| Crystal | System | Functional | Isotropic ¹³C hyperfine coupling a [MHz] | Axial ¹³C hyperfine coupling b (A∥ = a + 2b) [MHz] | Net spin on the atom (in its Voronoi cell) [electrons] |
|---|---|---|---|---|---|
| 4H-carborundum | substitutional nickel on the silicon site (Ni_Si), 4H polytype, charge -1, spin 3/2, on the hexagonal site of Si, about C3v symmetry, nucleus: C with 4 Si at 1.88 to 1.89 Å, 4.75 Å from the atom with the most spin, mean of 3 alike | PBEsol on HSE06 geometries | 3.89 | 0.86 | 0.023 |